When BiAs3 (space group R-3m) is calculated with DFT-PBEsol, the density of states N(E) averaged over approximately E_F ± 0.4 eV is 0.229 states/eV per atom. We ran r²SCAN+rVV10 on CaPd2NiGa4 (space group R-3m) and found that its density of states N(E) averaged over approximately E_F ± 0.4 eV is 0.371 states/eV per atom. When a neutral platinum vacancy (6-fold site) in La2Pt6Pd2P (space group Cm) (33-atom supercell) is calculated with DFT-PBEsol, the density of states N(E) averaged over approximately E_F ± 0.4 eV is 0.469 states/eV per atom. We ran optB86b-vdW on Fe2NiGa (space group P4/mmm) and found that its density of states N(E) averaged over approximately E_F ± 0.4 eV is 0.821 states/eV per atom, its spin polarisation in the vicinity of the Fermi level is -39.52 % and its largest atomic spin magnetic moment is 2.284 μ_B. When A15 Nb3Ir is calculated with DFT-PBEsol, the density of states N(E) averaged over approximately E_F ± 0.4 eV is 0.760 states/eV per atom. When In2Ga5GeP2Sb6 (space group P1) (widely separated impurity pair) is calculated with OFR2, the density of states N(E) averaged over approximately E_F ± 0.4 eV is 0.151 states/eV per atom. We ran DFT-PBEsol on Ti3Sn (space group Cmcm) and found that its density of states N(E) averaged over approximately E_F ± 0.4 eV is 1.139 states/eV per atom. When barium at the strontium position (4-fold site) in Sr9CaSi6 (space group C2/m) (1/18 substitution) is calculated with GAM, the density of states N(E) averaged over approximately E_F ± 0.4 eV is 0.665 states/eV per atom. We ran DFT-PBEsol on bismuth at the vanadium position in MgV2O4 (space group I41/amd) (1/8 substitution) and found that its density of states N(E) averaged over approximately E_F ± 0.4 eV is 0.560 states/eV per atom, its spin polarisation in the vicinity of the Fermi level is -4.34 %, its M_tot per cell is 1.08 μ_B and its largest atomic spin magnetic moment is 1.575 μ_B. We ran r²SCAN+SOC on Hf6PtIn2 (space group P-62m) and found that its density of states N(E) averaged over approximately E_F ± 0.4 eV is 0.837 states/eV per atom. When titanium ditelluride (space group P63mc) is calculated with revTPSS (remark: doubtful), the density of states N(E) averaged over approximately E_F ± 0.4 eV is 0.489 states/eV per atom. When sodium at the calcium position in CaPtAl (space group P4/nmm) (1/8 substitution) is calculated with DFT (r2SCAN), the density of states N(E) averaged over approximately E_F ± 0.4 eV is 0.448 states/eV per atom. When Zr substituting for W in V6WGe (space group Pm-3) (1 in 4) is calculated with DFT-PBEsol, the density of states N(E) averaged over approximately E_F ± 0.4 eV is 0.972 states/eV per atom. When cadmium at the indium position in ScZr9In2 (space group P4/mmm) (1/8 substitution) is calculated with hybrid DFT (HSE06), the density of states N(E) averaged over approximately E_F ± 0.4 eV is 0.836 states/eV per atom. When Sc6As5Te (space group C2/m) is calculated with WC, the density of states N(E) averaged over approximately E_F ± 0.4 eV is 0.245 states/eV per atom. We ran SOGGA11 on V7SiAl4C4 (space group Aem2) (widely separated impurity pair) and found that its density of states N(E) averaged over approximately E_F ± 0.4 eV is 0.572 states/eV per atom. We ran vdW-DF2 on cadmium at the palladium position in CaPd2Au4 (space group I4/mmm) (1/8 substitution) and found that its density of states N(E) averaged over approximately E_F ± 0.4 eV is 0.291 states/eV per atom. When Sc2Pt10SiGe (space group I4/mmm) is calculated with DFT (r2SCAN), the density of states N(E) averaged over approximately E_F ± 0.4 eV is 0.346 states/eV per atom and the mixing enthalpy with respect to P4/mmm ScPt5Si and P4/mmm ScPt5Ge is 3.903 meV per atom. When hafnium at the titanium position in TiCoSi (space group P-62m) (1/9 substitution) is calculated with DFT-PBEsol (remark: doubtful: the average over energy may be far from the value at the Fermi level itself, and can even change the other way), the density of states N(E) averaged over approximately E_F ± 0.4 eV is 0.706 states/eV per atom. We ran r²SCAN+D4 on Al substituting for In in rock-salt InP (space group Fm-3m) (1 in 16) and found that its density of states N(E) averaged over approximately E_F ± 0.4 eV is 0.448 states/eV per atom. When Cu4SnSb (space group F-43m) is calculated with DFT-PBEsol, the density of states N(E) averaged over approximately E_F ± 0.4 eV is 0.323 states/eV per atom. We ran optB88-vdW on a neutral B interstitial in Sc2Pd2Ag (space group P4/mbm) (30-atom cell) and found that its density of states N(E) averaged over approximately E_F ± 0.4 eV is 0.630 states/eV per atom. When arsenic at the germanium position in TiMoSiGe (space group Pmm2) (1/8 substitution) is calculated with r²SCAN+SOC, the density of states N(E) averaged over approximately E_F ± 0.4 eV is 0.587 states/eV per atom. When Co3PdNi4 (space group R3m) is calculated with DFT (r2SCAN), the density of states N(E) averaged over approximately E_F ± 0.4 eV is 1.048 states/eV per atom, the spin polarisation in the vicinity of the Fermi level is -72.42 % and the largest atomic spin magnetic moment is 2.046 μ_B. We ran DFT-PBEsol on aluminum at the silicon position in Hf4SiN2 (space group Cmcm) (1/4 substitution) and found that its density of states N(E) averaged over approximately E_F ± 0.4 eV is 0.387 states/eV per atom. When zinc at the iron position in ScCoFeGe2 (space group I-4m2) (1/5 substitution) is calculated with HISS, the density of states N(E) averaged over approximately E_F ± 0.4 eV is 0.293 states/eV per atom. When MoCuAl2 (space group P4/mmm) is calculated with AM05, the density of states N(E) averaged over approximately E_F ± 0.4 eV is 0.583 states/eV per atom and the largest atomic spin magnetic moment is 0.000 μ_B. We ran hybrid DFT (HSE06) on Mg substituting for Bi in SrPd2Bi (space group R-3m) (1 in 8) (remark: doubtful) and found that its density of states N(E) averaged over approximately E_F ± 0.4 eV is 0.353 states/eV per atom. When a neutral zinc vacancy (site 3 of 3) in Mn2Zn5Ga (space group Pbam) (32-atom supercell) is calculated with DFT (LDA), the density of states N(E) averaged over approximately E_F ± 0.4 eV is 0.540 states/eV per atom, the spin polarisation in the vicinity of the Fermi level is -19.50 %, the M_tot per cell is 20.65 μ_B and the largest atomic spin magnetic moment is 2.892 μ_B. We ran HSE12s on a neutral Pt vacancy (next to 4 Sb and 2 Sn) in Pt2SnSb3 (space group Pm) (24-atom cell) and found that its density of states N(E) averaged over approximately E_F ± 0.4 eV is 0.296 states/eV per atom. When a neutral Cu interstitial in BaAg2CuF8 (space group I-4) (24-atom cell) is calculated with hybrid DFT (HSE06), the density of states N(E) averaged over approximately E_F ± 0.4 eV is 0.006 states/eV per atom, the M_tot per cell is 1 μ_B and the largest atomic spin magnetic moment is 0.831 μ_B. When a neutral phosphorus vacancy (9-fold site) in ZrFe6P4 (space group P-6m2) (33-atom supercell) is calculated with DFT-PBEsol, the density of states N(E) averaged over approximately E_F ± 0.4 eV is 0.764 states/eV per atom, the spin polarisation in the vicinity of the Fermi level is -18.44 %, the M_tot per cell is 8.148 μ_B and the largest atomic spin magnetic moment is 1.837 μ_B.